Computed values

La(C3H3O4)(H2O)8²⁺ (aq) (tricapped trigonal prismatic, singlet, ligand bound by 1 carboxyl O, protonated at carboxyl O; ligand, in any protonation state: malonate) was studied in ωB97M-V/SMD//B3LYP-D4 with no outer waters, where its q_IAO(La) equals 1.71 e, its intrinsic-atomic-orbital partial charge of the malonate ligand equals -0.63 e, its mean net charge per inner-sphere water molecule in the intrinsic atomic orbital basis equals 0.12 e and its highest IAO charge on any H atom equals 0.433 e. Within r2SCAN + one-dimensional multiphonon theory with HSE06 coupling, a P–vacancy defect pair (P_N–V_Ga) in hexagonal GaN (μ_tot(q = -1) = 0 μB, μ_tot(q = -2) = 1 μB) (remark: the same atoms are lower as another defect; other routes probably dominate; such values missed their lab check badly, and real capture can be far faster) is found to have a σp (direct multiphonon, 300 K, q = -2) of 1.4e-21 cm². A Re dopant on a W site in 2H-WSe2 (μ_tot(q = +1) = 0 μB, μ_tot(q = 0) = 1 μB) was studied in DD-r2SCAN + one-dimensional multiphonon theory with HSE06 coupling (remark: from an extrapolated curve; near or past the s-wave limit, so it only shows fast capture; such values missed their lab check badly, and real capture can be far faster), where its direct multiphonon electron capture cross-section at room temperature, charge state +1 equals 3.8e-14 cm². Within r2SCAN+rVV10, the reaction Ga-O + HBr → Ga-Br + H-O of one molecule with one Ga-O bond in amorphous InGaZnO4 (at one 1.87 Å bond picked for a low transition state, with the attacked Ga bonded to 5 O, and the leaving O to 2 Ga and 1 Zn at angles of 115° and 123° to the bond) (remark: this method missed its lab check on reaction energies; a learned potential made the glass; other bonds change too; the search is unsure in glasses with a metal; the molecule falls apart with no barrier; the attacked bond doesn't fully break; includes a lasting rearrangement of the glass) is found to have a net reaction energy E_rxn (reference: molecule in vacuum and empty glass matrix, negative values favorable) of -0.39 eV. Within transition-state theory with Eckart tunneling on r2SCAN-D4//ωB97X-D3(BJ), the gas-phase ligand exchange GeH4 + SiH2I2 → GeH3I + SiH3I (remark: not checked against measurements) is found to have a log10(k∞/cm³ molecule⁻¹ s⁻¹) at 100 °C of -36.3, a log10(k∞/cm³ molecule⁻¹ s⁻¹) at 200 °C of -31.3, a log10(k∞/cm³ molecule⁻¹ s⁻¹) at 300 °C of -28.0 and a log10(k∞/cm³ molecule⁻¹ s⁻¹) at 400 °C of -25.7. An O atom (neighbours Ga at 1.98 Å (which has 5 O), In at 2.14 Å (5 O), In at 2.18 Å (6 O), In at 2.27 Å (6 O)) in a-InGaO (In:Ga = 2:1) (pristine structure from quench run 8, 1 eV line broadening, absolute energy scale set by the measured peak of ZnO) was studied in r2SCAN with a full core hole (remark: such values missed their lab check; a learned potential made the glass), where its O K-edge absorption threshold (taken at a cross-section of 0.25 Mb) equals 531.83 eV, its centre of gravity of the oxygen K-edge X-ray absorption spectrum over 528–548 eV equals 538.60 eV, its position of the 1st of 3 absorption peaks at the O K edge equals 533.4 eV, its photon energy of O K-edge absorption peak 2 of 3 equals 537.5 eV and its E_peak (O K-edge absorption, peak 3 of 3) equals 540.3 eV. the gas-phase ion-pair formation e⁻ + CrCp(OH) → CrCp⁺ + OH⁻ + e⁻ was studied in ωB97M-V//ωB97X-D3(BJ) (remark: not checked against measurements), where its thermochemical reaction threshold ΔE(0 K) equals 9.00 eV. Within optB88-vdW//rev-vdW-DF2, CH3OH* dissociation to CH3O* and H* on the Mo(321) surface at a Cp precoverage of 2.4 nm⁻² (cell cross-section 1.67 nm^2) (remark: not checked against measurements; the layer has a lower arrangement that the search missed) is found to have a reaction energy with each species adsorbed separately of -1.71 eV. A Sc dopant on a Si site in cubic RuSi (Pm-3m, #221) was studied in r2SCAN (remark: not checked against measurements), where its Sc impurity formation energy, referenced to bulk Sc and bulk Si equals -1.14 eV. Within r2SCAN, an O atom (bonded to 4 Zn; 3.33 Å from the defect) at an O vacancy (charge +2; the missing O was bonded to 1 In and 3 Zn; nearest metals Zn at 2.2 Å, In at 2.3 Å, Zn at 2.3 Å, Zn at 2.9 Å and Zn at 3.7 Å) in amorphous In-Ga-Zn oxide (In:Ga:Zn = 5:1:6) (remark: not checked against measurements; a learned potential made the glass; includes a lasting rearrangement of the glass; without the cell's charged background, about 0.2 eV higher per unit of positive charge; with the core hole its sign may differ) is found to have a ΔEB(O 1s, initial state) with respect to the pristine-film O average of 0.63 eV and an O 1s binding energy shift in the initial-state approximation, relative to the same atom without the defect of 0.54 eV. A free-standing [100] nanowire (d = 1.5 nm) of tetragonal Os2Al3 (I4/mmm, #139) (modeled as a periodic Al24Os16 cell of 40 atoms) was studied in r2SCAN, where its proportion of bulk bonds up to 3.2 Å long missing from the unrelaxed as-cut structure equals 17 % and its fraction of atoms with CN < CN_bulk in the ideal bulk-truncated structure equals 60 %. a shorted Hf0.5Zr0.5O2-based FeCAP (Pca21 phase, (111) orientation) with Pt(111) electrodes (6 cation planes thick, ordered alloy, fcc Pt strained to fit the film, abrupt single-domain model, polarization counted from cubic fluorite, with Y in place of all the outermost cations and 1/2 O removed for each outermost cation at its top interface, polarized toward the top interface, planes counted from the interface that the polarization points away from) was studied in r2SCAN+rVV10 (remark: not checked against measurements; an electrode reconstructed), where its local density of states at the Fermi energy in cation plane 1 equals 0.030 per eV per cation, its local density of states at the Fermi energy in cation plane 2 equals 0.0020 per eV per cation, its local density of states at the Fermi energy in cation plane 3 equals 0.00011 per eV per cation, its local density of states at the Fermi energy in cation plane 4 equals 8e-05 per eV per cation, its local density of states at the Fermi energy in cation plane 5 equals 0.0018 per eV per cation and its local density of states at the Fermi energy in cation plane 6 equals 0.053 per eV per cation.